When rhombohedral In5NP2As2 (R3m) (under 1 GPa) is calculated with DFT-PBEsol, the mean atomic volume is 24.0 Å³ per atom. When RbKPdH2 (I4mm) is calculated with DFT-PBEsol, the average electron effective mass is 0.31 mₑ. We ran hybrid DFT (HSE06) on BeZnO2 (I-42d) (+1% biaxial strain in the (100) plane) and found that its theoretical minimum direct band gap is 4.559 eV. We ran DFT-PBEsol on cubic CaSc3N (Pm-3m) and found that its lowest zone-centre optic mode frequency (negative when imaginary) is 167.7 cm⁻¹. When cubic BaMgIn2 (Fm-3m) is calculated with DFT-PBEsol, the ΔEf is -0.30 eV/atom. When orthorhombic Ag2CdSiS4 (Pmn2_1) (+1.6% (010) biaxial strain) is calculated with PBEsol+D3, the E_strain is 2.506 meV/atom and the mean in-plane stress (negative in compression) is 1.204 GPa. When tetragonal NbRu (P4/nmm) is calculated with DFT-PBEsol, the basal-plane ρλ is 7.272 10⁻¹⁶ Ω m² and the ρ × λ parallel to the c axis is 16.92 10⁻¹⁶ Ω m². When TiPd7 (I4/mmm) (+1.2% biaxial strain in the (100) plane) is calculated with DFT (r2SCAN) (remark: without LO-TO splitting), the highest optical phonon frequency at Γ is 218 cm⁻¹.